## clean m-HfO2(-111), recoil ejection of O from the surface, kick along the outward normal to the O atom, which has 4 O-Hf bonds to the surface and lies 1.94 Å below the highest atom, 1.31 nm² cell at 0 K
r²SCAN molecular dynamics results
remark: not checked against measurements; from the kinematics of one elastic head-on hit from behind, so not a sputtering threshold
He ion energy required to give the threshold recoil in a head-on elastic collision: 20.6 eV
Ne ion energy required to give the threshold recoil in a head-on elastic collision: 13.3 eV
Ar ion energy required to give the threshold recoil in a head-on elastic collision: 16.1 eV
Kr ion energy required to give the threshold recoil in a head-on elastic collision: 24.5 eV
Xe ion energy required to give the threshold recoil in a head-on elastic collision: 34.0 eV
electron energy Ee required to produce the threshold recoil in a head-on elastic collision: 88.4 keV